HgS₂Zn (P3m1, trigonal), neutral S interstitial, cell size N_atoms = 36 by DFT-LDA => calculated largest Eg near the Fermi energy 0.433 eV, calculated ε(lowest unoccupied) − ε(highest occupied) 0.433 eV